Calculations on an O atom (bonded to 3 In; 3.24 Å from the defect) at an O vacancy (charge 0; the missing O was bonded to 1 In, 1 Ga and 2 Zn; nearest metals Ga at 1.7 Å, In at 1.8 Å, Zn at 2.5 Å, Zn at 2.6 Å and Ga at 3.4 Å) in a-InGaZnO4 (cooling rate 270 K/ps) with r2SCAN meta-GGA (remark: not checked against measurements; a learned potential made the glass; with the core hole its sign may differ) yield an initial-state O 1s binding energy relative to the average for oxygen in the defect-free film of -0.75 eV and an O 1s binding energy shift without final-state effects, relative to the same atom in the absence of the defect of -0.13 eV.